CuAgGa4As2Te4 in C222, at 2 GPa by HSE06 → calculated band gap 0.87 eV
LaPtAlGe in Cmcm by SevenNet-l3i5 (machine-learned potential) → volume 21.3 Å³ per atom
tetragonal KNaSe in P4/nmm by PBEsol → elastic constant C33 37.43 GPa, elastic constant C44 11.69 GPa, Poisson's ratio (Hill average) 0.265, longitudinal speed of sound in a polycrystal 3.740 km/s, transverse speed of sound in a polycrystal 2.114 km/s, elastic Debye temperature 229.6 K
Cu2ZnSnS2Se2 in C2 by GAM → formation energy -0.31 eV per atom
tetragonal Co3AlS4 in I-42m by MACE-MPA-0 (machine-learned potential) → elastic constant C44 22.51 GPa, Poisson's ratio (Hill average) 0.368, longitudinal speed of sound in a polycrystal 4.744 km/s, transverse speed of sound in a polycrystal 2.165 km/s, elastic Debye temperature 285.1 K
NbPt4Se10 in C2/m by rev-vdW-DF2 → density of states within about 0.4 eV of the Fermi level 0.426 states/eV per atom
Cd6Se5Te in P-3m1 by HSE06 → calculated band gap 0.00 eV
orthorhombic Co2PtPdNi4 in Pmm2 by MACE-MPA-0 (machine-learned potential) → volume 12.2 Å³ per atom
trigonal Ga5AlB2N8 in P3m1 by AM05 → calculated band gap 2.75 eV
MgInH5 in Immm by PBEsol → median energy of the optical transitions 5.111 eV, hole mass (harmonic mean over directions) 0.577 m_e
triclinic C6Al2Cl10N2S4 in P-1, under uniaxial strain of -2% in the [001] direction by r2SCAN+D4 (remark: doubtful) → mean electron effective mass 2.10 electron masses
monoclinic BaZrHf2O7 in C2 by PBEsol → formation energy -3.42 eV per atom
Nb in Pm-3n by PBEsol → density of states within about 0.2 eV of the Fermi level 1.427 states/eV per atom
scheelite SrWO4, sheared by +1.5% between the [001] and [100] axes by vdW-DF → mean electron effective mass 2.55 electron masses
orthorhombic WCoNiCu in Pmmm by SevenNet-0 (machine-learned potential) (remark: doubtful: it relaxed to a cell whose proportions differ from the given one's by over 8%) → lowest optical phonon at the zone centre (negative if imaginary) 101.1 cm⁻¹
tetragonal LaCuSb2O7Cl in P4/mmm, pressurized to 3 GPa by PBEsol → spin polarisation near the Fermi level -20.56 %, largest spin moment on one atom 0.570 μB